Computed values

r2SCAN gives Cu and Ga on each other's sites in Cu3Ga2(SeO3)6 (P21/c) (charge: 0) an E<sub>f</sub> (close antisite pair) of 1.00 eV.